Computed values

substitutional W on an Zn site with added H near the amorphous HfO$_{2}$/amorphous InGaZn$_{4}$O$_{7}$ interface (0.3 Å from interface 1 on the amorphous HfO$_{2}$ side) was studied in DFT-r2SCAN (remark: one site in one model; includes a wider rearrangement of the stack; the passivant doesn't stay bonded at the defect; not checked against measurements), where its H dissociation energy to interstitial H 5.8 Å into a-InGaZn$_{4}$O$_{7}$, E$_{F}$ at the VBM of a-InGaZn$_{4}$O$_{7}$ equals 0.04 eV, its binding energy (positive if bound) relative to interstitial H 5.8 Å into the amorphous InGaZn$_{4}$O$_{7}$, Fermi level at mid-gap of amorphous InGaZn$_{4}$O$_{7}$ equals 0.04 eV and its energy to release H to an interstitial site 5.8 Å into amorphous InGaZn$_{4}$O$_{7}$, Fermi level at the CBM of amorphous InGaZn$_{4}$O$_{7}$ equals 0.04 eV.